First-principles data

orthorhombic YGe5 in Cmcm
functional: r²SCAN
V/N: 20.4 Å³/atom

orthorhombic Sr5CaAl2O8F2 in Fmm2
functional: r2SCAN+U, scaled to measurement
r2SCAN+U-derived photon energy of Mn(II) emission: 1.86 eV